Computed values

1. Ga2NAs (P-4m2), +3% shear strain between [110] and [001]: PET-OMat-S (machine-learned potential) (remark: without LO-TO splitting) highest optical phonon frequency at Γ 484 cm⁻¹
2. Zr2ZnN (P63/mmc): SG4 mean atomic volume 15.9 Å3/atom
3. MgZnCdSe3 (P1): LDA+U orientationally averaged effective hole mass (harmonic average) 0.295 m0
4. Cr2AlB (P63/mmc): SevenNet-0 (machine-learned potential) (remark: doubtful: it relaxed to a cell whose proportions differ from the given one's by over 8%) mean atomic volume 10.9 Å3/atom